Computed values

| Crystal | Symmetry | System | Functional | Remark | Result |
|---|---|---|---|---|---|
| Ag16Sn7OsSe16S8 | Pm | - | HSE06 hybrid DFT | - | computed E_gap 0.50 eV |
| Mn4FeGa | C2/m | (001) face | RPBE | relaxed again to a c axis 8% shorter than its try's | DFT-RPBE adsorption energy E_ads of O -1.22 eV; DFT-RPBE adsorption energy E_ads of C 1.09 eV; DFT-RPBE ΔΔE_ads(C − O) 2.31 eV |
| Sr3GeO5 | I4cm | - | HSE06 hybrid DFT | - | computed E_g^dir 4.45 eV; bandgap calculated with spin–orbit coupling (SOC) 4.45 eV |
| TiPtZn2 | Fm-3m | (211) face | DFT-LDA | - | work function φ 4.58 eV |
| MgZrO3 | R3c | - | HSE06 hybrid DFT | - | computed E_g^dir 6.46 eV; bandgap calculated with spin–orbit coupling (SOC) 6.44 eV |
| WCo3 | P-6m2 | - | r2SCAN meta-GGA | - | formation energy from the elements 0.30 eV per atom |
| ordered Ta0.25Nb0.75C | Pm-3m | - | r2SCAN+rVV10 | - | ρ 9.44 g/cm3; energy relative to competing phases 9 meV atom⁻¹; cohesion energy 8.12 eV per atom; DOS at E_F 0.34 per eV per atom |
| MoTe7S16 | R-3m | - | HSE06+D3 | - | highest magnetic moment on any atom 1.54 μB; magnetization 0.04 T |
| Tb2NiRh2 | Cmce | - | GGA-PBEsol | - | volume per atom 18.4 A^3/atom |
| V2Cu3Sb4 | P6_3/mmc | - | r2SCAN meta-GGA | - | ρ 7.73 g/cm3; energy relative to competing phases 37 meV atom⁻¹; cohesion energy 3.56 eV per atom; DOS at E_F 0.28 per eV per atom |
| ThRu3Si2 | P6/mmm | (21-31) face | GGA-PBEsol | - | work function φ 4.40 eV |
| Sc3Te2Se2 | C2/m | - | r2SCAN meta-GGA | - | computed E_gap 0.00 eV |